First-principles data

Crystal, Symmetry, System, Theory, Remark, Anharmonic fundamental wavenumber (along this mode alone) [cm-1], Anharmonic first-overtone wavenumber [cm-1], Anharmonic fundamental wavenumber (with D in place of H) [cm-1], Anharmonic H/D wavenumber ratio, Anharmonic change of the wavenumber (from the harmonic one) [%]
ordered Hf0.5Zr0.5O2, "Pc, no. 7", "H interstitial complexed with a Ti atom occupying a Hf lattice site, polar orthorhombic phase, Hf and Zr in alternate (001) planes, charge 0, C1 symmetry, local vibrational mode: the highest of 3, mainly a stretch of O-H", r2SCAN meta-GGA, -, 3443, 6706, 2539, 1.356, -4.8
zinc-blende GaP, F-43m, "vacancy of P next to interstitial H, charge +2, C3v symmetry, local vibrational mode: the highest of 2, mainly a stretch of Ga-H", r2SCAN meta-GGA, the neighbours' giving way would lower it by roughly 1%, 1445, 2786, 1050, 1.376, -6.8
diamond (carbon), -, "H interstitial complexed with a substitutional S impurity, charge +1, C3v symmetry, local vibrational mode: the highest of 2, mainly a stretch of S-H", r2SCAN meta-GGA, -, 3090, 6103, 2227, 1.387, -2.4